First-principles data

| Crystal | Symmetry | System | Functional | Calculated E_gap [eV] | expt. |
|---|---|---|---|---|---|
| ScHf4Rh5 | P4/mmm | (110) surface, 9.2 Å film | HSE | 0.00 | - |
| Li2ZnGeS4 | Fmm2 | - | r2SCANh | 3.33 | Li2ZnGeS4 (α, orthorhombic): band gap 4.07 eV |
| W2Pd3Pt3 | C222 | - | HSE03 | 0.00 | - |
| Mg3La | P63/mmc | (0001) face, 5.2 Å film | sX-LDA | 0.00 | bulk Mg3La (Fm-3m): band gap 0 eV (a metal, no gap) |
| Sr2IrZn | R3m | (11-20) face, 15.1 Å film | r2SCAN+SOC | 0.00 | - |
| LaGeI | P-3m1 | atomically thin sheet, 2 layers | HSEsol+SOC | 0.00 | - |
| Zr2RuZn | P4/mmm | (110) face, 6.9 Å film | HSE | 0.00 | - |
| ZrZn3 | P63/mmc | (0001) face, 4.3 Å film | r2SCAN+SOC | 0.00 | - |
| NaMn3O6 | C2/m | - | PBEsol+DMFT | 0.00 | - |
| Ca2Mg3Au2Ga | Cm | (010) face, 6.5 Å film | HSE | 0.00 | - |
| TaMo | P4/nmm | (100) face, 4.8 Å film | HSE12s | 0.00 | - |
| ordered PdSe0.5S1.5 | Pc | atomically thin sheet, 1 layer | r2SCAN+rVV10 | 0.91 | - |
| MgIn3Sn2 | Cmmm | - | HISS | 0.00 | - |
| Zr2TaC2N | P3m1 | (11-20) face, 9.7 Å film | HSE | 0.00 | - |
| scandium monogermanide | P21/m | - | HSE | 0.00 | - |
| Sc3BiTe2 | Immm | (001) surface, 18.6 Å film | HSE | 0.00 | - |